DFT results

Within DFT (r2SCAN), K₃AlC₆ (Pm3̄m) is found to have a calculated bandgap energy of 2.21 eV. ThTiN₃ (Pbam) was studied in hybrid DFT (HSE06), where its calculated bandgap energy equals 1.18 eV. Li₄Mg₃GeAs₂ (P3m1) was studied in DFT (r2SCAN), where its calculated bandgap energy equals 0.54 eV. Cr3F7 (C2/m) was studied in r²SCAN+U, where its calculated bandgap energy equals 1.46 eV. Within hybrid DFT (HSE06), Mg₂HgF₆ (R3) is found to have a calculated bandgap energy of 4.69 eV. LuHf₂TaO₈ (P1) was studied in DD-r²SCANH with spin-orbit coupling, where its calculated bandgap energy equals 5.98 eV. Within hybrid DFT (HSE06), AgAuTe (Cmcm) is found to have a calculated bandgap energy of 0.00 eV. Within hybrid DFT (HSE06), K₂CdO₂ (Pbcn) is found to have a calculated bandgap energy of 2.73 eV.